Calculations on the short-circuited RhAl(001)/wz-Al0.67Sc0.33N(0001)/RhAl(001) heterostructure with each electrode terminated by its Rh plane (8 cation planes thick, ordered alloy with zigzag chains of the rarer cation, CsCl-type RhAl strained to fit the film, abrupt single-domain model, polarized from bottom to top, with one N moved from the film's outermost layer into the electrode at the top interface, one per 83 Å², neutral cell) with LDA on r2SCAN+rVV10 geometries (remark: not checked against measurements; the electrode is strained by up to 5.3%) yield an energy change on moving that nitrogen atom into the electrode of 4.42 eV.